First-principles data

the Langmuir–Hinshelwood step cyclo[C(CHC)CH(O)CHCHCH](a) + O(a) → cyclo[C(CHC)CH(O)CHCCH](a) + OH(a) over Rh(100) was studied in optB88-vdW//rev-vdW-DF2 (remark: the same calculation in rev-vdW-DF2 missed its lab check), where its activation energy relative to the separately adsorbed reactants equals 1.45 eV.
the reaction Mo(PhMe)2* + O* → Mo(PhMe)* + cyclo[C(CH3)(O)CHCHCHCHCH]* on Mo(110) precovered with 9.1 O per nm² (slab area 1.75 × 10⁻¹⁴ cm² per cell) was studied in optB88-vdW//rev-vdW-DF2 (remark: the same calculation in rev-vdW-DF2 missed its lab check on clean surfaces' barriers; includes a transfer of charge that depends on the cell, and is probably overstated; the path may rise further; only an estimate, as no saddle converged), where its activation energy relative to the separately adsorbed reactants equals 2.42 eV.
Within optB88-vdW//rev-vdW-DF2, the reaction Ru(C2H5)Cp(CO)2* + O* → Ru(C2H5)(CO)2* + cyclo[CH(O)CHCHCHCH]* on Ru(10-15) precovered with 5.9 O per nm² (slab area 1.69 × 10⁻¹⁴ cm² per cell) (remark: the same calculation in rev-vdW-DF2 missed its lab check on clean surfaces' barriers; the layer rearranges into a higher form than its reference, and a lower one may exist; the barrier may be far too high, as the path may not begin at the reactant's lowest pose; the search may have missed a lower arrangement of the layer; a lower path, on which other bonds change too, may exist; the barrier may be too low, as DFT didn't follow the whole path; a lower path may have been missed; DFT didn't follow the whole path) is found to have an activation energy relative to the separately adsorbed reactants of 2.35 eV.
the surface reaction IrF* + H* = Ir* + HF* on the (100) facet of Ir was studied in r2SCAN+rVV10//rev-vdW-DF2 (remark: the same calculation in rev-vdW-DF2 missed its lab check; the saddle is only one stage's, and another may be higher; DFT didn't follow the whole path; the top lies below the separated reactants or products), where its activation energy relative to the separately adsorbed reactants equals 1.57 eV.
Within optB88-vdW//rev-vdW-DF2, Al(CH₃)₃Br* + ZrBr₃* → Al(CH₃)₂Br* + Zr(CH₃)Br₃* on the Al-terminated (110) surface of D0₂₃ ZrAl₃ (remark: the same calculation in rev-vdW-DF2 missed its lab check; the saddle is only one stage's, and another may be higher; DFT didn't follow the whole path) is found to have an activation energy relative to the separately adsorbed reactants of 0.19 eV.